{"formula": "OH adlayer on Al-terminated NiAl(100)", "case": "slab cell with a surface area of 1.0 nm²", "xc": "rev-vdW-DF2", "remark": "not checked against measurements; the surface itself rearranges; at best metastable in rev-vdW-DF2", "average formation energy per adsorbed species at 18.1 per square nanometre, relative to H₂O and H₂ in the gas phase [eV]": -1.23}
{"formula": "neighbouring Fe_Mo + O_S defect pair in a free-standing 2H-MoS₂ monolayer", "xc": "r2SCAN+rVV10", "remark": "not checked against measurements", "formation energy when neutral (from bcc Fe, O2 gas, bcc Mo and α-S) [eV]": 2.15}
{"formula": "single Cr atom adsorbed on monolayer WSe₂", "xc": "r2SCAN+rVV10", "dTS(ad–Se), shortest, lowest-barrier hop [Å]": 2.69, "elevation above the unadsorbed surface's outermost atom at the activated state of the easiest hop [Å]": 2.12, "q_Bader at the saddle point of the easiest hop [e]": 0.38, "absolute Hirshfeld spin moment of the adatom at the saddle point of the easiest hop [μ_B]": 5.22}
{"formula": "4H-silicon carbide", "case": "P-on-Si substitution adjacent to a Be-on-Si substitution, 4H polytype, charge -1, on the Si site with 4 C at 1.88 to 1.89 Å and the Si site with 4 C at 1.89 to 1.90 Å, atom: C with 1 P at 1.76 Å, 2 Si at 1.87 Å and 1 Be at 1.97 Å, 1.8 Å from the defect", "xc": "PBEsol ΔSCF on r2SCAN geometries", "remark": "such values missed their lab check", "C 1s core-level shift relative to the same site in the perfect crystal [eV]": -0.49, "ΔEB(C 1s) relative to the perfect-crystal C site average [eV]": -0.51}
{"formula": "hydrogen-terminated silicon (100)-(2×1) with one hydrogen atom at each end of every dimer", "case": "band of the bend of BH bonded to B and Si (the higher in wavenumber of 2 such; one mode per cell) at the reacting site after the step Si-H* + B2H6 → Si-B2H5* + H2, 1.2 nm² per periodic cell", "xc": "r2SCAN+rVV10", "remark": "the product may have lower forms", "fraction of the band's vibrational character from the assigned motion [%]": 71}
{"formula": "aminated monoclinic HfO2(001), with 3.8 bridging NH2 and 3.8 bridging OH per nm²", "case": "O atom (in C7H5CoO2; bonded to C, and to Hf of the surface) of reacted CoCp(CO)2 (turned into C7H7CoNO2 (with NH2 from the slab, on Hf)), coverage 0.95 per nm²", "xc": "PBEsol ΔSCF on r2SCAN+rVV10 geometries", "remark": "its lab check passed, but had no case like this; the surface is metastable, as it has a lower form; other products may be lower", "EB(O 1s) (adsorbate-free surface E_vac = 0, calibrated to one experimental line) [eV]": 537.11, "O 1s core-level shift with respect to the substrate line [eV]": 2.30}
{"formula": "*HCOOH → *CHOH + *O on CO*-precovered Ir(111), 3.9 CO* nm⁻²", "case": "slab cell with a surface area of 1.03 nm²", "xc": "optB88-vdW//rev-vdW-DF2", "remark": "not checked against measurements", "energy change of the surface reaction, each species adsorbed on its own [eV]": 0.35}
{"formula": "the third intermediate in the aqueous cleavage of the Si-N bond of SiF3-NHCH3 (a cluster model of SiCN) by F⁻", "case": "3 further explicit waters, etchant at 1 mol/L, associative path; at this point: adduct", "xc": "ωB97M-V/SMD//B3LYP-D4", "Si–N(leaving group) Wiberg bond index": 0.41, "IAO partial charge of the central Si [e]": 1.96, "leaving N atom charge (IAO) [e]": -0.61, "Si-O Wiberg bond order (new bond)": 0.57}